cyclo[C(C)CCHCHCH](ads) → CCHCHCHCC(ads) on Ir(111) was studied in harmonic transition-state theory on r2SCAN+rVV10//rev-vdW-DF2 (remark: the same calculation in rev-vdW-DF2 missed its lab check on barriers), where its log10(k1/s⁻¹), forward step, T = 200 °C equals 3.2, its log10(k1/s⁻¹), forward step, T = 300 °C equals 5.1, its log10(k1/s⁻¹), forward step, T = 400 °C equals 6.4 and its log10 of the reverse rate coefficient in s⁻¹ at 300 °C equals 2.0.
the elementary step MoO2Br2* + Al* → MoO2Br* + AlBr* on Mo(321) was studied in harmonic transition-state theory on optB88-vdW//rev-vdW-DF2 (remark: the same calculation in rev-vdW-DF2 missed its lab check on barriers; the barrier may be too low, as DFT didn't follow the whole path), where its log10 of the forward reaction rate per site in s⁻¹ at unit coverages and 200 °C equals 5.8, its log10 of the forward reaction rate per site in s⁻¹ at unit coverages and 300 °C equals 7.0, its log10 of the forward reaction rate per site in s⁻¹ at unit coverages and 400 °C equals 7.9 and its log10 kb (s⁻¹ per site, unit coverages) at 300 °C equals 5.3.
Within harmonic transition-state theory on optB88-vdW//rev-vdW-DF2, the reaction CN* → C* + N* on Ru(10-15) (remark: the same calculation in rev-vdW-DF2 missed its lab check on barriers) is found to have a log10(k1/s⁻¹), forward step, T = 200 °C of -1.8, a log10(k1/s⁻¹), forward step, T = 300 °C of 0.7, a log10(k1/s⁻¹), forward step, T = 400 °C of 2.5 and a log10 kb (s⁻¹ per site, unit coverages) at 300 °C of 1.0.
Within harmonic transition-state theory on RPBE//rev-vdW-DF2, RuH(PF3)* dissociation to RuH* + PF3* on RuAl(100)-Al is found to have a log10(k1/s⁻¹), forward step, T = 200 °C of -4.7, a log10(k1/s⁻¹), forward step, T = 300 °C of -1.5 and a log10(k1/s⁻¹), forward step, T = 400 °C of 0.7.
Within harmonic transition-state theory on r2SCAN+rVV10//rev-vdW-DF2, the reaction SiClN(C(CH3)(NCH3))(CH3)* → SiN(C(CH3)(NCH3))(CH3)* + Cl* on Si-terminated CoSi2(111) (remark: the same calculation in rev-vdW-DF2 missed its lab check on barriers) is found to have a log10(k1/s⁻¹), forward step, T = 200 °C of -1.6, a log10(k1/s⁻¹), forward step, T = 300 °C of 1.0, a log10(k1/s⁻¹), forward step, T = 400 °C of 2.8 and a log10 kb (s⁻¹ per site, unit coverages) at 300 °C of -1.0.
Within harmonic transition-state theory on optB88-vdW//rev-vdW-DF2, the reaction SiI(CH3)2* → Si(CH3)2* + I* on Cu(111) (remark: the same calculation in rev-vdW-DF2 missed its lab check on barriers; an adsorbate has partly split) is found to have a log10(k1/s⁻¹), forward step, T = 200 °C of 12.8, a log10(k1/s⁻¹), forward step, T = 300 °C of 12.8 and a log10(k1/s⁻¹), forward step, T = 400 °C of 12.8.
the elementary step C2H2* + O* → CHC* + OH* on Rh(211) was studied in harmonic transition-state theory on RPBE//rev-vdW-DF2, where its log10 of the forward reaction rate per site in s⁻¹ at unit coverages and 200 °C equals 0.7, its log10 of the forward reaction rate per site in s⁻¹ at unit coverages and 300 °C equals 2.9, its log10 of the forward reaction rate per site in s⁻¹ at unit coverages and 400 °C equals 4.4 and its log10 kb (s⁻¹ per site, unit coverages) at 300 °C equals -2.6.
COH_ads → CO_ads + H_ads on silicon-terminated TiSi2(111) with the C54 structure was studied in harmonic transition-state theory on RPBE//rev-vdW-DF2, where its log10(k1/s⁻¹), forward step, T = 200 °C equals 6.6, its log10(k1/s⁻¹), forward step, T = 300 °C equals 7.6, its log10(k1/s⁻¹), forward step, T = 400 °C equals 8.4 and its log10 kb (s⁻¹ per site, unit coverages) at 300 °C equals -4.3.